Calculated properties

Crystal	Case	Functional	Remark	Result
amorphous indium gallium zinc oxide with an atomic ratio of In:Ga:Zn = 2:1:3	Ga atom (bonded to 4 O at 1.82 to 1.87 Å), defect-free, quenched sample 5	r2SCAN with semicore states	such values missed their lab check; a learned potential made the glass	NQCC C_Q for Ga-71 -17.7 MHz
amorphous indium gallium zinc oxide with an atomic ratio of In:Ga:Zn = 3:1:1	Ga atom (neighbours O at 1.87, 1.96, 2.03 and 2.04 Å; H at 1.58 Å; nearest metal Zn at 2.93 Å; 1.58 Å from the defect) at an O vacancy holding two H (charge +2; as one H on metal and a hydroxyl; the missing O was bonded to 1 In and 2 Ga; nearest metals Ga at 1.9 Å, Ga at 2.2 Å, In at 2.8 Å, In at 3.4 Å and In at 3.5 Å)	LAK on r2SCAN geometries	such values missed their lab check; a learned potential made the glass	NQCC C_Q for Ga-71 -29.3 MHz; quadrupole asymmetry parameter η 0.38
amorphous indium gallium zinc oxide with an atomic ratio of In:Ga:Zn = 2:1:2	Ga atom (bonded to 5 O; to 4 O without the defect; 2.77 Å from the defect) at an O vacancy holding one H (charge +1; as H on metal; the missing O was bonded to 2 Ga and 1 Zn; nearest metals Ga at 1.7 Å, Zn at 2.1 Å, Ga at 2.8 Å, Zn at 2.9 Å and In at 3.4 Å)	LAK on r2SCAN geometries	such values missed their lab check; a learned potential made the glass; includes a lasting rearrangement of the glass; the sign means little, as η is near 1	NQCC C_Q for Ga-71 -22.4 MHz
amorphous Ga$_2$O$_3$	Ga atom (bonded to 5 O; 3.58 Å from the defect) at an O vacancy with one H 2.9 Å away (charge -1; as H on metal; the missing O was bonded to 3 Ga; the metals nearest to the vacant site are Ga at 1.3 Å, Ga at 1.6 Å, Ga at 2.6 Å, Ga at 3.5 Å and Ga at 3.5 Å)	LAK on r2SCAN geometries	such values missed their lab check; a learned potential made the glass; metals trap two of the electrons	NQCC C_Q for Ga-71 -11.3 MHz
amorphous In-Ga-Zn oxide (In:Ga:Zn = 1:2:1)	Ga atom (bonded to 4 O; 3.80 Å from the defect) at interstitial H (charge -1; as H on metal; nearest metals Ga at 1.7 Å, In at 2.1 Å, Zn at 3.5 Å, Ga at 3.6 Å and Ga at 3.8 Å)	LAK on r2SCAN geometries	such values missed their lab check; a learned potential made the glass; usually not the lowest form at this charge; includes a lasting rearrangement of the glass	NQCC C_Q for Ga-71 -16.6 MHz
amorphous In-Ga-Zn oxide (In:Ga:Zn = 1:4:1)	Ga atom (bonded to 6 O at 1.90 to 2.21 Å), defect-free, quenched sample 8	r2SCAN with semicore states	such values missed their lab check; a learned potential made the glass	NQCC C_Q for Ga-71 27.6 MHz
amorphous In-Ga-O with In:Ga = 1:1	Ga atom (bonded to 5 O; to 4 O without the defect; 2.47 Å from the defect) at interstitial H (charge -1; as a hydroxyl; nearest metals In at 2.4 Å, Ga at 2.4 Å, Ga at 2.5 Å, Ga at 2.8 Å and Ga at 3.1 Å)	HSE06 on r2SCAN geometries	such values missed their lab check; a learned potential made the glass; it may ionize in a larger cell; metals trap two of the electrons, and in HSE06 such forms are almost never as stable as charge +1	NQCC C_Q for Ga-71 -13.5 MHz
amorphous In-Ga-O with In:Ga = 1:5	Ga atom (bonded to 5 O at 1.85 to 2.32 Å), defect-free, quenched sample 5	r2SCAN with semicore states	such values missed their lab check; a learned potential made the glass	NQCC C_Q for Ga-71 -31.7 MHz
amorphous indium gallium zinc oxide with an atomic ratio of In:Ga:Zn = 2:3:1	Ga atom (bonded to 4 O; 3.39 Å from the defect) at interstitial H (charge -1; as a hydroxyl; nearest metals Ga at 2.5 Å, In at 2.6 Å, In at 2.7 Å, In at 3.0 Å and In at 3.2 Å)	r2SCAN	such values missed their lab check; a learned potential made the glass; it may ionize in a larger cell; metals trap two of the electrons, and in HSE06 such forms are almost never as stable as charge +1	NQCC C_Q for Ga-71 -18.4 MHz; quadrupole asymmetry parameter η 0.27
amorphous indium gallium zinc oxide with an atomic ratio of In:Ga:Zn = 1:3:6	Ga atom (bonded to 4 O; 3.97 Å from the defect) at an O vacancy (charge 0; the missing O was bonded to 1 Ga and 3 Zn; nearest metals Ga at 1.6 Å, Zn at 1.6 Å, Zn at 2.1 Å, Zn at 2.4 Å and Ga at 3.4 Å)	r2SCAN	such values missed their lab check; a learned potential made the glass	NQCC C_Q for Ga-71 25.5 MHz; quadrupole asymmetry parameter η 0.35
amorphous Ga-Zn-O with Ga:Zn = 2:1	Ga atom (neighbours O at 1.79, 1.84, 1.88 and 1.90 Å; nearest metal Zn at 2.89 Å; 2.29 Å from the defect) at interstitial H (charge +1; as a hydroxyl; nearest metals Ga at 2.3 Å, Zn at 2.4 Å, Ga at 2.5 Å, Ga at 2.5 Å and Zn at 2.6 Å)	LAK on r2SCAN geometries	such values missed their lab check; a learned potential made the glass; the sign means little, as η is near 1	NQCC C_Q for Ga-71 16.0 MHz; quadrupole asymmetry parameter η 0.90
amorphous indium gallium zinc oxide with an atomic ratio of In:Ga:Zn = 1:1:2	Ga atom (bonded to 4 O; 3.61 Å from the defect) at an O vacancy (charge 0; the missing O was bonded to 1 In and 2 Zn; nearest metals Zn at 1.9 Å, Zn at 2.0 Å, Ga at 2.7 Å, In at 2.7 Å and Zn at 3.5 Å)	r2SCAN	such values missed their lab check; a learned potential made the glass	NQCC C_Q for Ga-71 9.7 MHz; quadrupole asymmetry parameter η 0.78